Computed values

Q: What does PBEsol ΔSCF on r2SCAN+rVV10 geometries give for a surface Al atom (bonded to 3 O, and to Cl of the adsorbate; 0.3 Å above the adsorbate-free surface's top heavy atom) beside reacted SiCl4 (split into Cl3Si (on Al and O) and Cl (on Al)) on clean α-Al2O3(0001) (coverage 0.73 × 10¹⁴ cm⁻²) (remark: its lab check passed, but had no case like this; its calibration, in a metal, may not carry over; other products may be lower)?
A: The E_B(Al 2p3/2) (adsorbate-free surface E_vac = 0, calibrated to one experimental line) is 78.78 eV.